Relaxed structures from a DFT study of interstitial Cl at the 90° Shockley partial in Ge (Fd-3m)

They can include metastable forms and reference structures, such as a clean host or a free molecule. Learned potentials proposed many of the starting structures, and made any amorphous part.

The defect in the dipole's cell (ClGe576, charge -1), relaxed in r2SCAN:
577
Lattice="19.6666 -19.7399 -0.006 21.9507 19.7399 -0.0039 0 0 16.0607" pbc="T T T"
Ge 17.217 -13.554 0.045
Ge 24.119 -13.559 0.039
Ge 19.522 -12.732 0.035
Ge 26.382 -12.687 0.032
Ge 12.463 -10.283 0.03
Ge 19.476 -10.272 -0.004
Ge 14.801 -9.449 -0.005
Ge 7.799 -6.951 0.049
Ge 10.129 -6.045 0.047
Ge 32.111 3.523 0.014
Ge 32.097 6.039 0.041
Ge 34.428 6.955 0.041
Ge 27.408 9.459 0.004
Ge 22.743 10.282 -0.005
Ge 29.752 10.284 0.029
Ge 15.828 12.717 0.015
Ge 22.711 12.744 0.03
Ge 18.101 13.575 0.028
Ge 25.024 13.563 0.043
Ge 21.961 -16.858 0.091
Ge 17.376 -16.012 0.104
Ge 10.118 -3.522 0.069
Ge 33.157 -2.984 0.07
Ge 5.282 -2.874 0.105
Ge 39.631 -0.418 0.146
Ge 37.049 2.875 0.141
Ge 9.043 3.031 0.114
Ge 4.558 3.728 0.096
Ge 18.005 16.027 0.072
Ge 24.927 16.024 0.082
Ge 20.28 16.861 0.081
Ge 2.608 0.421 0.178
Ge 37.269 0.402 0.176
Ge 4.956 -0.412 0.255
Ge 32.687 -0.591 0.42
Ge 9.488 0.652 0.543
Ge 30.341 -0.63 1.534
Ge 11.854 0.671 1.496
Ge 16.419 -0.416 1.781
Ge 25.725 0.414 1.831
Ge 29.781 -10.217 1.945
Ge 32.084 -7.073 1.94
Ge 27.532 -6.175 1.931
Ge 20.762 -3.702 1.918
Ge 27.59 -3.735 1.899
Ge 13.718 -3.631 1.903
Ge 29.904 -3.018 1.877
Ge 16.116 -2.866 1.903
Ge 23.094 -2.862 1.915
Ge 23.366 -0.409 1.87
Ge 18.77 0.414 1.858
Ge 19.062 2.867 1.912
Ge 26.059 2.862 1.911
Ge 12.301 3.052 1.867
Ge 28.48 3.626 1.9
Ge 21.387 3.711 1.938
Ge 14.609 3.762 1.884
Ge 14.674 6.202 1.927
Ge 16.972 7.009 1.945
Ge 10.127 7.109 1.943
Ge 12.435 10.252 1.948
Ge 20.688 -13.559 2.048
Ge 16.014 -12.744 2.041
Ge 22.976 -12.727 2.041
Ge 15.98 -10.272 2.007
Ge 22.93 -10.272 1.999
Ge 18.308 -9.454 1.996
Ge 11.291 -9.427 2.038
Ge 25.218 -9.428 1.989
Ge 18.333 -6.989 1.958
Ge 25.233 -6.983 1.953
Ge 11.301 -6.917 2.042
Ge 20.661 -6.164 1.953
Ge 34.354 -6.223 2.022
Ge 13.658 -6.117 1.96
Ge 28.546 6.111 1.964
Ge 21.53 6.173 1.955
Ge 30.909 6.912 2.033
Ge 23.864 6.998 1.969
Ge 30.922 9.422 2.034
Ge 16.995 9.454 1.98
Ge 23.903 9.463 2.001
Ge 19.288 10.291 1.993
Ge 26.234 10.279 2.016
Ge 19.25 12.745 2.029
Ge 26.212 12.751 2.047
Ge 21.546 13.57 2.041
Ge 18.54 -16.849 2.109
Ge 20.817 -16.015 2.099
Ge 13.69 -13.589 2.056
Ge 6.588 -6.15 2.063
Ge 34.289 -3.79 2.068
Ge 6.511 -3.675 2.1
Ge 36.524 -2.881 2.082
Ge 8.827 -2.771 2.115
Ge 40.77 0.425 2.14
Ge 33.395 2.768 2.077
Ge 5.706 2.895 2.112
Ge 35.722 3.677 2.077
Ge 7.921 3.829 2.11
Ge 7.859 6.26 2.05
Ge 21.446 16.026 2.081
Ge 23.738 16.853 2.095
Ge 1.494 -0.422 2.171
Ge 36.174 -0.427 2.22
Ge 6.063 0.442 2.288
Ge 33.783 0.321 2.387
Ge 8.437 -0.327 2.48
Ge 12.909 -0.312 3.58
Ge 29.303 0.297 3.67
Ge 26.885 -0.412 3.805
Ge 15.299 0.427 3.756
Ge 28.636 -7.009 3.944
Ge 30.949 -6.295 3.939
Ge 30.953 -3.891 3.914
Ge 17.27 -3.7 3.915
Ge 24.22 -3.685 3.923
Ge 19.628 -2.876 3.919
Ge 26.541 -2.858 3.905
Ge 12.547 -2.763 3.9
Ge 19.904 -0.421 3.864
Ge 22.257 0.422 3.881
Ge 29.649 2.757 3.909
Ge 15.644 2.874 3.885
Ge 22.551 2.877 3.922
Ge 17.954 3.705 3.913
Ge 24.921 3.698 3.929
Ge 11.258 3.937 3.901
Ge 18.08 6.164 3.95
Ge 11.264 6.339 3.938
Ge 13.576 7.049 3.939
Ge 19.517 -12.733 4.046
Ge 26.386 -12.681 4.047
Ge 12.461 -10.287 4.043
Ge 19.475 -10.272 4.008
Ge 26.351 -10.247 4
Ge 14.799 -9.45 4.009
Ge 21.784 -9.443 4
Ge 28.638 -9.429 3.955
Ge 14.822 -6.966 3.97
Ge 21.809 -6.983 3.963
Ge 17.174 -6.166 3.959
Ge 24.119 -6.143 3.956
Ge 32.087 6.041 4.049
Ge 25.027 6.165 3.967
Ge 20.392 7.002 3.963
Ge 27.386 6.96 3.981
Ge 27.415 9.446 4.015
Ge 13.577 9.469 3.959
Ge 20.428 9.461 3.997
Ge 15.867 10.28 3.991
Ge 22.741 10.285 4.01
Ge 29.754 10.283 4.042
Ge 15.831 12.715 4.032
Ge 22.71 12.746 4.045
Ge 18.104 13.573 4.042
Ge 21.98 -16.856 4.105
Ge 17.315 -16.018 4.087
Ge 17.209 -13.557 4.052
Ge 24.125 -13.555 4.053
Ge 7.798 -6.952 4.064
Ge 10.128 -6.046 4.061
Ge 10.115 -3.524 4.085
Ge 33.185 -2.997 4.102
Ge 5.282 -2.874 4.12
Ge 36.957 2.879 4.094
Ge 9.043 3.031 4.131
Ge 32.102 3.522 4.06
Ge 4.572 3.732 4.111
Ge 34.42 6.949 4.054
Ge 25.023 13.565 4.057
Ge 18.008 16.023 4.086
Ge 24.927 16.025 4.096
Ge 20.282 16.864 4.093
Ge 39.669 -0.41 4.15
Ge 2.607 0.42 4.188
Ge 37.328 0.423 4.186
Ge 4.955 -0.412 4.267
Ge 32.753 -0.611 4.499
Ge 9.486 0.652 4.56
Ge 11.852 0.67 5.514
Ge 30.409 -0.62 5.642
Ge 16.419 -0.415 5.784
Ge 25.767 0.405 5.847
Ge 27.537 -6.164 5.949
Ge 20.769 -3.7 5.928
Ge 27.603 -3.723 5.923
Ge 13.718 -3.631 5.915
Ge 29.92 -3.006 5.912
Ge 16.116 -2.865 5.912
Ge 23.102 -2.86 5.926
Ge 23.394 -0.409 5.876
Ge 18.771 0.415 5.852
Ge 19.069 2.868 5.906
Ge 26.071 2.856 5.93
Ge 12.299 3.051 5.885
Ge 28.488 3.617 5.94
Ge 21.398 3.711 5.916
Ge 14.606 3.762 5.901
Ge 14.673 6.202 5.941
Ge 15.983 -10.268 6.02
Ge 22.932 -10.27 6.011
Ge 29.781 -10.214 5.96
Ge 18.31 -9.45 6.01
Ge 25.22 -9.423 6.002
Ge 32.082 -7.063 5.963
Ge 18.336 -6.986 5.97
Ge 25.238 -6.978 5.968
Ge 20.664 -6.161 5.965
Ge 34.359 -6.231 6.042
Ge 13.658 -6.116 5.972
Ge 28.552 6.105 5.986
Ge 21.533 6.172 5.963
Ge 30.911 6.914 6.046
Ge 16.972 7.01 5.961
Ge 23.868 6.996 5.974
Ge 10.127 7.111 5.958
Ge 30.923 9.424 6.048
Ge 16.995 9.455 5.997
Ge 23.904 9.461 6.011
Ge 12.434 10.259 5.965
Ge 19.288 10.291 6.009
Ge 26.236 10.275 6.023
Ge 19.25 12.746 6.046
Ge 18.53 -16.848 6.086
Ge 20.811 -16.015 6.093
Ge 13.698 -13.583 6.065
Ge 20.687 -13.558 6.057
Ge 16.019 -12.739 6.053
Ge 22.976 -12.725 6.053
Ge 11.292 -9.427 6.051
Ge 11.302 -6.917 6.056
Ge 6.587 -6.15 6.077
Ge 34.301 -3.805 6.101
Ge 6.51 -3.675 6.116
Ge 36.534 -2.886 6.097
Ge 8.825 -2.771 6.13
Ge 33.414 2.773 6.099
Ge 5.707 2.895 6.13
Ge 35.731 3.687 6.092
Ge 7.922 3.83 6.128
Ge 7.86 6.261 6.066
Ge 26.212 12.749 6.059
Ge 21.546 13.571 6.056
Ge 21.446 16.027 6.095
Ge 23.738 16.855 6.109
Ge 1.499 -0.42 6.187
Ge 36.246 -0.425 6.206
Ge 40.779 0.427 6.159
Ge 6.058 0.441 6.303
Ge 33.9 0.347 6.399
Ge 8.433 -0.328 6.495
Ge 12.916 -0.311 7.594
Ge 29.325 0.246 7.781
Ge 15.309 0.427 7.768
Ge 17.266 -3.7 7.924
Ge 24.215 -3.689 7.938
Ge 19.621 -2.878 7.926
Ge 26.532 -2.86 7.927
Ge 12.551 -2.762 7.914
Ge 19.886 -0.423 7.861
Ge 26.886 -0.417 7.851
Ge 22.229 0.418 7.866
Ge 29.655 2.717 7.94
Ge 15.656 2.873 7.896
Ge 22.51 2.874 7.917
Ge 17.97 3.702 7.921
Ge 24.858 3.7 7.905
Ge 11.258 3.938 7.917
Ge 19.478 -10.269 8.02
Ge 26.35 -10.248 8.014
Ge 14.803 -9.447 8.023
Ge 21.786 -9.442 8.013
Ge 28.638 -9.428 7.969
Ge 14.823 -6.964 7.983
Ge 21.807 -6.984 7.977
Ge 28.638 -7.008 7.96
Ge 30.948 -6.278 7.964
Ge 17.174 -6.166 7.971
Ge 24.116 -6.146 7.97
Ge 30.963 -3.87 7.954
Ge 18.083 6.162 7.962
Ge 25.02 6.166 7.978
Ge 11.264 6.34 7.953
Ge 13.576 7.047 7.952
Ge 20.394 6.998 7.974
Ge 27.383 6.965 7.99
Ge 13.578 9.466 7.972
Ge 20.429 9.458 8.011
Ge 27.412 9.451 8.028
Ge 15.868 10.279 8.01
Ge 22.742 10.284 8.022
Ge 21.96 -16.857 8.115
Ge 17.363 -16.011 8.082
Ge 17.219 -13.552 8.061
Ge 24.121 -13.557 8.067
Ge 19.524 -12.73 8.058
Ge 26.384 -12.682 8.061
Ge 12.465 -10.283 8.056
Ge 7.798 -6.951 8.08
Ge 10.129 -6.045 8.076
Ge 10.116 -3.522 8.099
Ge 33.197 -2.96 8.111
Ge 5.28 -2.873 8.136
Ge 37.033 2.876 8.065
Ge 9.043 3.031 8.148
Ge 32.109 3.53 8.085
Ge 4.558 3.73 8.123
Ge 32.102 6.042 8.053
Ge 34.434 6.955 8.065
Ge 29.754 10.285 8.054
Ge 15.831 12.713 8.054
Ge 22.71 12.745 8.06
Ge 18.104 13.573 8.059
Ge 25.023 13.565 8.07
Ge 18.013 16.023 8.104
Ge 24.925 16.025 8.111
Ge 20.286 16.861 8.11
Ge 39.678 -0.415 8.171
Ge 2.602 0.421 8.209
Ge 37.343 0.413 8.206
Ge 4.951 -0.411 8.286
Ge 32.732 -0.56 8.391
Ge 9.486 0.651 8.575
Ge 11.855 0.67 9.527
Ge 30.441 -0.583 9.816
Ge 16.426 -0.415 9.8
Ge 25.659 0.387 9.831
Ge 28.344 3.645 9.839
Ge 20.75 -3.706 9.939
Ge 27.59 -3.742 9.937
Ge 13.721 -3.63 9.929
Ge 29.895 -2.981 9.941
Ge 16.12 -2.864 9.927
Ge 23.075 -2.873 9.934
Ge 23.315 -0.416 9.876
Ge 18.78 0.412 9.868
Ge 25.955 2.847 9.91
Ge 19.072 2.865 9.925
Ge 12.304 3.051 9.898
Ge 21.4 3.707 9.937
Ge 14.614 3.76 9.913
Ge 15.992 -10.259 10.032
Ge 22.925 -10.277 10.026
Ge 29.78 -10.216 9.974
Ge 18.316 -9.448 10.023
Ge 25.213 -9.433 10.017
Ge 32.083 -7.074 9.973
Ge 18.333 -6.985 9.984
Ge 25.227 -6.99 9.982
Ge 20.658 -6.166 9.978
Ge 27.526 -6.178 9.964
Ge 13.661 -6.115 9.987
Ge 33.595 2.776 10.007
Ge 28.533 6.121 10.009
Ge 14.675 6.2 9.955
Ge 21.53 6.169 9.978
Ge 30.915 6.909 10.042
Ge 16.975 7.006 9.976
Ge 23.861 6.995 9.987
Ge 10.125 7.109 9.972
Ge 16.996 9.452 10.013
Ge 23.902 9.461 10.026
Ge 12.434 10.251 9.978
Ge 19.289 10.289 10.024
Ge 26.232 10.279 10.037
Ge 18.52 -16.851 10.113
Ge 20.802 -16.019 10.116
Ge 13.725 -13.568 10.071
Ge 20.682 -13.563 10.074
Ge 16.039 -12.728 10.066
Ge 22.971 -12.731 10.068
Ge 11.295 -9.425 10.065
Ge 11.303 -6.915 10.071
Ge 6.587 -6.15 10.092
Ge 34.354 -6.222 10.058
Ge 34.296 -3.792 10.107
Ge 6.509 -3.674 10.131
Ge 36.534 -2.885 10.112
Ge 8.826 -2.771 10.146
Ge 5.699 2.895 10.144
Ge 35.862 3.705 10.058
Ge 7.917 3.828 10.142
Ge 7.857 6.26 10.08
Ge 30.921 9.424 10.064
Ge 19.251 12.744 10.062
Ge 26.211 12.752 10.073
Ge 21.546 13.57 10.073
Ge 21.447 16.026 10.113
Ge 23.738 16.854 10.126
Ge 1.493 -0.42 10.21
Ge 36.222 -0.429 10.218
Ge 40.77 0.424 10.186
Ge 6.057 0.442 10.32
Ge 33.864 0.323 10.365
Ge 8.434 -0.327 10.511
Ge 12.919 -0.312 11.61
Ge 28.893 0.089 11.708
Ge 15.313 0.425 11.785
Ge 30.943 -3.919 11.943
Ge 17.27 -3.694 11.943
Ge 26.437 -2.975 11.936
Ge 19.625 -2.876 11.947
Ge 12.553 -2.763 11.929
Ge 26.583 -0.554 11.868
Ge 19.886 -0.421 11.89
Ge 22.226 0.418 11.903
Ge 28.774 2.534 11.947
Ge 15.657 2.872 11.913
Ge 22.512 2.873 11.948
Ge 17.971 3.699 11.939
Ge 11.259 3.937 11.93
Ge 19.466 -10.283 12.038
Ge 26.343 -10.255 12.029
Ge 21.771 -9.463 12.03
Ge 14.827 -9.425 12.039
Ge 28.63 -9.44 11.985
Ge 21.779 -7.012 11.993
Ge 28.626 -7.024 11.973
Ge 14.833 -6.948 12
Ge 30.939 -6.316 11.974
Ge 17.182 -6.157 11.988
Ge 24.08 -6.192 11.986
Ge 24.138 -3.751 11.953
Ge 24.861 3.704 11.952
Ge 18.083 6.159 11.979
Ge 25.006 6.169 11.995
Ge 11.264 6.339 11.967
Ge 13.578 7.045 11.967
Ge 20.394 6.996 11.991
Ge 27.359 6.979 12.006
Ge 13.579 9.464 11.986
Ge 20.43 9.457 12.027
Ge 27.407 9.46 12.042
Ge 15.867 10.28 12.025
Ge 22.742 10.282 12.039
Ge 21.958 -16.859 12.134
Ge 17.342 -16.022 12.117
Ge 17.212 -13.562 12.082
Ge 24.116 -13.56 12.083
Ge 19.516 -12.741 12.077
Ge 26.379 -12.687 12.076
Ge 12.493 -10.24 12.074
Ge 7.799 -6.951 12.095
Ge 10.13 -6.046 12.091
Ge 10.118 -3.522 12.114
Ge 33.159 -2.978 12.114
Ge 37.001 2.874 12.126
Ge 4.555 3.728 12.141
Ge 32.865 3.802 12.115
Ge 32.148 6.173 12.081
Ge 34.495 7.013 12.084
Ge 29.751 10.283 12.071
Ge 15.83 12.716 12.066
Ge 22.711 12.744 12.076
Ge 18.103 13.573 12.075
Ge 25.023 13.564 12.087
Ge 18.011 16.025 12.119
Ge 24.925 16.026 12.128
Ge 20.283 16.863 12.127
Ge 5.28 -2.873 12.152
Ge 39.653 -0.413 12.196
Ge 2.6 0.419 12.228
Ge 37.3 0.407 12.231
Ge 9.043 3.031 12.161
Ge 32.565 -0.596 12.326
Ge 4.95 -0.412 12.303
Cl 31.056 2.387 12.373
Ge 9.489 0.652 12.589
Ge 11.858 0.67 13.542
Ge 30.248 -0.64 13.608
Ge 16.424 -0.415 13.821
Ge 27.562 -3.767 13.948
Ge 13.72 -3.63 13.947
Ge 29.866 -3.033 13.919
Ge 16.12 -2.865 13.946
Ge 23.294 -0.422 13.931
Ge 18.777 0.412 13.894
Ge 25.622 0.396 13.902
Ge 19.072 2.865 13.947
Ge 12.304 3.051 13.912
Ge 14.614 3.76 13.929
Ge 22.92 -10.282 14.044
Ge 29.779 -10.218 13.989
Ge 18.316 -9.448 14.043
Ge 25.208 -9.441 14.035
Ge 32.084 -7.081 13.986
Ge 18.331 -6.986 14.004
Ge 25.216 -7.001 13.999
Ge 20.655 -6.168 13.999
Ge 27.514 -6.199 13.98
Ge 13.66 -6.116 14.005
Ge 20.745 -3.708 13.966
Ge 23.068 -2.877 13.964
Ge 25.901 2.856 14.009
Ge 21.399 3.707 13.965
Ge 28.514 6.135 14.009
Ge 14.676 6.2 13.971
Ge 21.528 6.169 13.998
Ge 16.975 7.005 13.992
Ge 23.859 6.996 14.01
Ge 10.125 7.108 13.987
Ge 16.996 9.452 14.027
Ge 23.902 9.461 14.043
Ge 12.435 10.245 13.994
Ge 19.289 10.289 14.039
Ge 18.516 -16.853 14.141
Ge 20.799 -16.021 14.136
Ge 13.728 -13.562 14.115
Ge 20.679 -13.566 14.092
Ge 16.042 -12.725 14.089
Ge 22.968 -12.735 14.086
Ge 15.993 -10.258 14.055
Ge 11.292 -9.427 14.085
Ge 11.301 -6.916 14.088
Ge 6.587 -6.151 14.108
Ge 34.35 -6.217 14.069
Ge 34.288 -3.781 14.111
Ge 6.511 -3.675 14.146
Ge 36.526 -2.882 14.125
Ge 28.261 3.664 14.057
Ge 7.857 6.259 14.095
Ge 30.903 6.906 14.097
Ge 30.917 9.421 14.079
Ge 26.233 10.278 14.057
Ge 19.251 12.745 14.077
Ge 26.212 12.751 14.09
Ge 21.546 13.569 14.089
Ge 21.445 16.025 14.129
Ge 23.737 16.854 14.143
Ge 8.828 -2.771 14.161
Ge 1.488 -0.421 14.229
Ge 36.139 -0.433 14.235
Ge 40.76 0.422 14.205
Ge 33.656 2.803 14.247
Ge 5.7 2.894 14.159
Ge 35.911 3.715 14.194
Ge 7.917 3.828 14.156
Ge 33.728 0.296 14.314
Ge 6.061 0.442 14.333
Ge 8.437 -0.327 14.524
Ge 12.918 -0.311 15.626
Ge 29.192 0.296 15.673
Ge 15.31 0.427 15.804
Ge 30.936 -3.907 15.944
Ge 26.515 -2.874 15.947
Ge 12.552 -2.762 15.946
Ge 19.874 -0.425 15.921
Ge 26.807 -0.424 15.856
Ge 22.211 0.419 15.944
Ge 29.622 2.741 15.923
Ge 15.655 2.874 15.931
Ge 11.258 3.937 15.944
Ge 26.345 -10.254 16.046
Ge 21.783 -9.446 16.047
Ge 28.634 -9.44 16.001
Ge 14.821 -6.966 16.018
Ge 21.801 -6.988 16.011
Ge 28.63 -7.023 15.988
Ge 30.943 -6.308 15.982
Ge 17.172 -6.168 16.007
Ge 24.109 -6.152 16.003
Ge 17.263 -3.702 15.964
Ge 24.2 -3.696 15.97
Ge 19.617 -2.881 15.97
Ge 22.488 2.875 15.992
Ge 17.97 3.7 15.959
Ge 24.826 3.708 16.022
Ge 18.083 6.16 15.996
Ge 25.01 6.172 16.016
Ge 11.264 6.339 15.983
Ge 13.577 7.044 15.983
Ge 20.394 6.997 16.01
Ge 27.371 6.977 16.034
Ge 13.578 9.463 16.003
Ge 20.43 9.457 16.043
Ge 15.866 10.281 16.037
